{"compound": "Ga2Te5", "space_group": "I4/m", "system": "(100) surface, 7.9 Å film", "method": "SevenNet-l3i5 (machine-learned potential)", "surface energy [J/m²]": 0.1}
{"compound": "tetragonal InGaAl2N4", "space_group": "P-42m, no. 111", "system": "V_In (q = 0) center, 32-atom supercell", "method": "r2SCAN", "mean outward shift of the defect site's first shell of neighbours [Å]": 0.038, "largest shift of a host atom [Å]": 0.048}
{"compound": "cubic LaAlO3", "space_group": "Pm-3m", "method": "PBE", "lattice constant a [Å]": 3.811, "density [g/cm³]": 6.418, "mean distance to the nearest neighbour [Å]": 2.063, "mean distance from Al to its 6 nearest neighbours [Å]": 1.905, "measured": "a = 3.78 Å (perovskite); LaAlO3 (perovskite, R-3c): density 6.532 g/cm³ (from unit-cell volume)"}
{"compound": "orthorhombic ordered Sc0.25Al0.75N", "space_group": "Pmm2, no. 25", "method": "r2SCAN", "computed widest gap near the Fermi level [eV]": 3.101, "computed gap between filled and empty levels [eV]": 3.101}